Simulation summary

According to DFT-HSE06, Au on Si's site near the interface of pseudomorphic Si0.75Ge0.25 on Si(001) (2.0 Å into the Si from interface 1, at a site bonded to 4 Si) (remark: one site in one model; shallow levels aren't counted) has a stable charge with the Fermi level at the VBM of Si0.75Ge0.25 of 1 e and a stable charge with the Fermi level at the CBM of Si0.75Ge0.25 of -2 e. At the HISS level, a Si vacancy near the interface of SiO2 on relaxed Si0.75Ge0.25(001) (7.9 Å into the Si0.75Ge0.25 from interface 1, at a site bonded to 1 Ge + 3 Si) (remark: one site in one model; shallow levels aren't counted; the defect moves or rebonds away from this site) shows a stable charge with the Fermi level at the VBM of Si0.75Ge0.25 of 1 e and a stable charge with the Fermi level at the CBM of Si0.75Ge0.25 of -2 e. According to HISS, an extra germanium atom in an interstitial position near the boundary between HfO2/SiO2 and the (001) face of Si0.75Ge0.25 strained to match silicon (0.9 Å into the Si0.75Ge0.25 from interface 4, the lower (001) face of Si0.75Ge0.25 against SiO2, bonded to 3 O at charge +2, bonded to 2 Si at charge -1) (remark: one site in one model; shallow levels aren't counted) has a stable charge with the Fermi level at the VBM of Si0.75Ge0.25 of 1 e and a stable charge with the Fermi level at the CBM of Si0.75Ge0.25 of 0.00 e.